formula  symmetry  system  theory  result
Ga6ThTe8  P-3m1, No. 164  -  r2SCAN+D4  density 5.83 g/cm³; energy above competing phases 72 meV/atom
YBi2ScO8  C2, No. 5  -  r2SCAN+rVV10  density 7.57 g/cm³; energy above competing phases 43 meV/atom; cohesive energy 5.25 eV/atom
CsTeO2F  P21/c, No. 14  -  r2SCAN+rVV10  density 4.82 g/cm³; energy above competing phases 4 meV/atom; cohesive energy 3.82 eV/atom
Pt3Pb2  Pnma, No. 62  -  r²SCAN  volume 20.1 Å³/atom
K3TaO4  Pnma, No. 62  H interstitial  derived from HSE06, and from the study of a defect (r2SCAN, against HSE06's band edges)  formation energy of H⁺ at hydrogen's donor level 1.90 eV
Mg5PdCd4Si10P20  I-4, No. 82  -  HSE  calculated band gap 1.05 eV
ZrPt6Sn  Fm-3m, No. 225  -  r²SCAN  bulk modulus 231 GPa
Bi2ZrO5  Pnma  (001) surface  the study of adsorption in HSE06 (starting from r2SCAN's structures)  adsorption energy of CO by HSE06 -0.12 eV